Simulation summary

MnNiPd6S8 in P2/m, no. 10 / r²SCAN / shortest bond length from Ni to its first coordination sphere: 2.206 Å / longest Ni bond length in the first coordination shell: 2.206 Å
CoPt4Ni3Si4 in Pm / r²SCAN / shortest bond length from Ni to its first coordination sphere: 2.194 Å / longest Ni bond length in the first coordination shell: 2.850 Å
ordered TiNiSi0.5Ge0.5 in P21/m, no. 11 / r²SCAN / shortest bond length from Ni to its first coordination sphere: 2.284 Å / longest Ni bond length in the first coordination shell: 2.986 Å
Ca8Ni3Pt in Pm, no. 6 / r²SCAN / shortest bond length from Ni to its first coordination sphere: 2.344 Å / longest Ni bond length in the first coordination shell: 2.531 Å